Task: estimate the B2GP-PLYP-D3(BJ)//ωB97X-D3(BJ) result for the gas-phase dissociative electron attachment e⁻ + EtOH → CH3CHOH + H⁻ (parent molecule: ethanol) (remark: not checked against measurements).
Answer: E$_{th}$ (thermochemical, 0 K) 3.40 eV

Q: What does r2SCAN-D4//ωB97X-D3(BJ) give for the gas-phase dissociative electron attachment e⁻ + RuCp(allyl)(CO) → Ru(allyl)(CO)⁻ + Cp (remark: not checked against measurements; a ground state's spin is unsure)?
A: The E$_{th}$ (thermochemical, 0 K) is 3.08 eV.

Task: estimate the B2GP-PLYP-D3(BJ)//ωB97X-D3(BJ) result for dissociative electron attachment to gas-phase PtOCl2 yielding O⁻ and PtCl2 (remark: not checked against measurements; a ground state's spin is unsure).
Answer: E$_{th}$ (thermochemical, 0 K) 1.21 eV

Q: What does r2SCAN-D4//ωB97X-D3(BJ) give for WClBr⁺ formation from gas-phase WClBr$_2$ (e⁻ + WClBr$_2$ → WClBr⁺ + Br + 2e⁻) (remark: not checked against measurements)?
A: The E$_{th}$ (thermochemical, 0 K) is 11.73 eV.

Task: estimate the PBE0-D3(BJ)//ωB97X-D3(BJ) result for the gas-phase dissociative ionization e⁻ + InHCl → InH + Cl⁺ + 2 e⁻ (remark: not checked against measurements).
Answer: E$_{th}$ (thermochemical, 0 K) 15.75 eV

Q: What does r2SCAN-D4//ωB97X-D3(BJ) give for the gas-phase dissociative ionization e⁻ + GaMeCl2 → GaCl2 + CH3⁺ + 2 e⁻ (remark: not checked against measurements)?
A: The E$_{th}$ (thermochemical, 0 K) is 13.12 eV.

Task: estimate the PBE0-D3(BJ)//ωB97X-D3(BJ) result for the gas-phase dissociative electron attachment e⁻ + BMe2(NH3) → BMe(NH3) + CH3⁻ (remark: not checked against measurements).
Answer: E$_{th}$ (thermochemical, 0 K) 3.93 eV

Q: What does ωB97M-V//ωB97X-D3(BJ) give for the gas-phase ion-pair formation e⁻ + BHEt2 → BHEt⁺ + C2H5⁻ + e⁻ (remark: not checked against measurements)?
A: The E$_{th}$ (thermochemical, 0 K) is 11.31 eV.

Task: estimate the CCSD(T)//ωB97X-D3(BJ) result for the gas-phase dissociative electron attachment e⁻ + SiCpH2 → SiH2⁻ + Cp (remark: not checked against measurements).
Answer: E$_{th}$ (thermochemical, 0 K) 0.98 eV

Task: estimate the PBE0-D3(BJ)//ωB97X-D3(BJ) result for the gas-phase dissociative ionization e⁻ + RhCp(PF3) → RhCp + PF3⁺ + 2 e⁻ (remark: not checked against measurements; a ground state's spin is unsure).
Answer: E$_{th}$ (thermochemical, 0 K) 13.11 eV

Task: estimate the PBE0-D3(BJ)//ωB97X-D3(BJ) result for the gas-phase dissociative ionization e⁻ + SnH2(OMe2) → SnH(OMe2) + H⁺ + 2 e⁻ (remark: not checked against measurements).
Answer: E$_{th}$ (thermochemical, 0 K) 16.28 eV

Q: What does CCSD(T)//ωB97X-D3(BJ) give for the gas-phase dissociative ionization e⁻ + GeBrI → GeBr + I⁺ + 2 e⁻ (remark: not checked against measurements)?
A: The E$_{th}$ (thermochemical, 0 K) is 12.91 eV.

Task: estimate the r2SCAN-D4//ωB97X-D3(BJ) result for the gas-phase dissociative electron attachment e⁻ + AuMe2(PMe3) → AuMe2⁻ + PMe3 (remark: not checked against measurements).
Answer: E$_{th}$ (thermochemical, 0 K) -1.26 eV

Q: What does PBE0-D3(BJ)//ωB97X-D3(BJ) give for the gas-phase dissociative electron attachment e⁻ + WCl5(OH) → WCl5⁻ + OH (remark: not checked against measurements)?
A: The E$_{th}$ (thermochemical, 0 K) is -0.47 eV.

Q: What does CCSD(T)//ωB97X-D3(BJ) give for the gas-phase DEA reaction LaF$_2$ + e⁻ → LaF + F⁻ (remark: not checked against measurements)?
A: The E$_{th}$ (thermochemical, 0 K) is 3.22 eV.

Q: What does PBE0-D3(BJ)//ωB97X-D3(BJ) give for the gas-phase dissociative ionization e⁻ + ZrEtCl2 → ZrEtCl⁺ + Cl + 2 e⁻ (remark: not checked against measurements)?
A: The E$_{th}$ (thermochemical, 0 K) is 11.66 eV.

Q: What does B2GP-PLYP-D3(BJ)//ωB97X-D3(BJ) give for the gas-phase ion-pair formation e⁻ + SnCl2(NCMe) → SnCl(NCMe)⁺ + Cl⁻ + e⁻ (NCMe: acetonitrile) (remark: not checked against measurements)?
A: The E$_{th}$ (thermochemical, 0 K) is 6.39 eV.

Task: estimate the ωB97M-V//ωB97X-D3(BJ) result for the gas-phase ion-pair formation e⁻ + C2H5Br → CH2BrCH2⁺ (rearranged) + H⁻ + e⁻ (parent molecule: bromoethane) (remark: not checked against measurements).
Answer: E$_{th}$ (thermochemical, 0 K) 11.02 eV

Task: estimate the B2GP-PLYP-D3(BJ)//ωB97X-D3(BJ) result for the gas-phase dissociative ionization e⁻ + Ru(EtCp)Me(CO)2 → Ru(EtCp)Me(CO) + CO⁺ + 2 e⁻ (remark: not checked against measurements).
Answer: E$_{th}$ (thermochemical, 0 K) 16.32 eV

Task: estimate the PBE0-D3(BJ)//ωB97X-D3(BJ) result for the ionizing collision of an electron with a free NbS$_2$ molecule producing NbS + S⁺ + 2e (remark: not checked against measurements).
Answer: E$_{th}$ (thermochemical, 0 K) 15.27 eV

Task: estimate the r2SCAN-D4//ωB97X-D3(BJ) result for the gas-phase dissociative electron attachment e⁻ + TeCl(SMe) → TeCl + SMe⁻ (remark: not checked against measurements).
Answer: E$_{th}$ (thermochemical, 0 K) 0.51 eV

Q: What does B2GP-PLYP-D3(BJ)//ωB97X-D3(BJ) give for electron ionization of gaseous ZrCl$_4$(NH$_3$) with neutral loss of ZrCl$_4$ to leave NH$_3$⁺ and 2 free electrons (remark: not checked against measurements)?
A: The E$_{th}$ (thermochemical, 0 K) is 11.01 eV.

Task: estimate the B2GP-PLYP-D3(BJ)//ωB97X-D3(BJ) result for dissociative electron capture by HfF(OH)$_2$ in the gas phase giving HfF(OH) + OH⁻ (remark: not checked against measurements).
Answer: E$_{th}$ (thermochemical, 0 K) 3.75 eV

Q: What does B2GP-PLYP-D3(BJ)//ωB97X-D3(BJ) give for the gas-phase ion-pair formation e⁻ + MnI(CO)5 → MnI(CO)4⁻ + CO⁺ + e⁻ (remark: not checked against measurements; spin-contaminated)?
A: The E$_{th}$ (thermochemical, 0 K) is 13.34 eV.

Task: estimate the B2GP-PLYP-D3(BJ)//ωB97X-D3(BJ) result for electron ionization of gaseous Ta(GeH$_3$)Cl$_4$ with neutral loss of TaCl$_4$ to leave GeH$_3$⁺ and 2 free electrons (remark: not checked against measurements).
Answer: E$_{th}$ (thermochemical, 0 K) 9.93 eV

Q: What does ωB97M-V//ωB97X-D3(BJ) give for the electron-induced fragmentation of a free Hf(OH) molecule into a singly charged hafnium cation, neutral OH and 2 outgoing electrons (remark: not checked against measurements; spin-contaminated; an atom's spin-orbit lowering may be too small)?
A: The E$_{th}$ (thermochemical, 0 K) is 12.10 eV.

Q: What does ωB97M-V//ωB97X-D3(BJ) give for the gas-phase dissociative electron attachment e⁻ + CH2=CMeCOOMe → CH3OCO⁻ + CH3CCH2 (parent molecule: methyl methacrylate) (remark: not checked against measurements)?
A: The E$_{th}$ (thermochemical, 0 K) is 3.00 eV.

Task: estimate the CCSD(T)//ωB97X-D3(BJ) result for the gas-phase dissociative ionization e⁻ + V(NH2) → V⁺ + NH2 + 2 e⁻ (remark: not checked against measurements).
Answer: E$_{th}$ (thermochemical, 0 K) 10.22 eV

Task: estimate the PBE0-D3(BJ)//ωB97X-D3(BJ) result for the gas-phase dissociative ionization e⁻ + Cu(acac)(NH3) → Cu(acac) + NH3⁺ + 2 e⁻ (acac: acetylacetonato) (remark: not checked against measurements).
Answer: E$_{th}$ (thermochemical, 0 K) 11.21 eV

Q: What does ωB97M-V//ωB97X-D3(BJ) give for the ionizing collision of an electron with a free GaH$_2$Br molecule producing GaH$_2$ + Br⁺ + 2e (remark: not checked against measurements)?
A: The E$_{th}$ (thermochemical, 0 K) is 15.60 eV.

Q: What does ωB97M-V//ωB97X-D3(BJ) give for the gas-phase dissociative ionization e⁻ + PtHMe3 → PtHMe2⁺ + CH3 + 2 e⁻ (remark: not checked against measurements)?
A: The E$_{th}$ (thermochemical, 0 K) is 8.72 eV.

Task: estimate the r2SCAN-D4//ωB97X-D3(BJ) result for the gas-phase dissociative electron attachment e⁻ + Al(vinyl)Cl2 → AlCl2⁻ + C2H3 (remark: not checked against measurements).
Answer: E$_{th}$ (thermochemical, 0 K) 1.54 eV